ZrSn [F-43m] by r2SCAN+rVV10 with independent particles and G0W0's gap, where absorption reaches 1 per μm → threshold energy hν for an absorption coefficient of 1 per micron 0.54 eV
ordered K<sub>0.5</sub>Na<sub>0.5</sub>Cl [P4/mmm] by r2SCAN+rVV10 → net magnetization 0.00 μB per atom